Computed values

At the DFT (PBEsol) level, ZrP2S6 [Fdd2] (on the lattice of TiP2S6) shows a harmonic mean of the directional hole effective masses of 1.513 m_0.

At the LAK level, HfZr2SnO8 [P-4m2, tetragonal] (remark: doubtful) shows a harmonic mean of the directional hole effective masses of 1.545 m_0.

At the AM05 level, Pb2ZrTiO6 (lead zirconate titanate 50/50) [R3m, rhombohedral] (-3% [0001] uniaxial strain) shows a harmonic mean of the directional hole effective masses of 0.561 m_0.

According to optB88-vdW, ZrSn4S8Se2 [P3m1, trigonal] has a harmonic mean of the directional hole effective masses of 0.594 m_0.

At the r2SCAN meta-GGA level, LaYAl2O6 [I-42m, tetragonal] (-3% [001] uniaxial strain) (remark: doubtful) shows a harmonic mean of the directional hole effective masses of 1.983 m_0.

At the DFT (PBE) level, ScInAl4N6 [Cm, monoclinic] (+3% (001) biaxial strain, out-of-plane dimension fixed) (remark: doubtful) shows a harmonic mean of the directional hole effective masses of 1.087 m_0.

At the SCAN level, CaPbZrTiO6 [Pm, monoclinic] (+3% (010) biaxial strain, out-of-plane dimension fixed) (remark: doubtful) shows a harmonic mean of the directional hole effective masses of 1.701 m_0.

At the PBE+D3(BJ) level, Sn5MgO6 [P4mm] (at 2 GPa) (remark: doubtful: the gap is so narrow that the bands may be inverted) shows a harmonic mean of the directional hole effective masses of 1.713 m_0.

According to DFT (PBEsol), MgZn3O4 [P3m1, trigonal] (under biaxial strain of +1% in the (11-20) plane) has a harmonic mean of the directional hole effective masses of 0.611 m_0, a strain energy Es of 1.245 meV atom⁻¹ and a ⟨σ∥⟩ (tension positive) of 1.846 GPa.

According to rVV10, BaSrTi2O6 (BST 50/50) [Pm, monoclinic] (under biaxial strain of +1.6% in the (100) plane) has a harmonic mean of the directional hole effective masses of 1.216 m_0.

According to DFT (PBE), Mg2SiGeO6 [R3, rhombohedral] (remark: doubtful) has a harmonic mean of the directional hole effective masses of 2.316 m_0.

According to r2SCAN meta-GGA, SnGeBi2Te5 [R3m, rhombohedral] has a harmonic mean of the directional hole effective masses of 0.534 m_0.

At the rSCAN level, cubic SrHfO3 [Pm-3m] (at 4 GPa) (remark: doubtful) shows a harmonic mean of the directional hole effective masses of 1.225 m_0.

According to DFT (PBEsol), B-diniobium pentoxide [C2/c, monoclinic] has a harmonic mean of the directional hole effective masses of 3.349 m_0.

According to PBE+D3(BJ), ZrHf2S4Se2 [P3m1] has a harmonic mean of the directional hole effective masses of 0.305 m_0.

According to PBE+D3(BJ), Na3Cl2Br [P-6m2, hexagonal] has a harmonic mean of the directional hole effective masses of 1.091 m_0.